Computed values

| Formula | System | Method | Remark | Zinc-67 quadrupolar coupling C_Q [MHz] |
|---|---|---|---|---|
| InGaZnO4 (amorphous, quench rate = 3 K/ps) | Zn atom (bonded to 5 O; 3.93 Å from the defect) at interstitial H (charge -1; as a hydroxyl; nearest metals In at 2.3 Å, Ga at 2.5 Å, In at 2.5 Å, Ga at 2.8 Å and Zn at 3.0 Å) | HSE06 on r²SCAN geometries | such values missed their lab check; a learned potential made the glass; metals trap two of the electrons, and in HSE06 such forms are almost never as stable as charge +1 | 23.9 |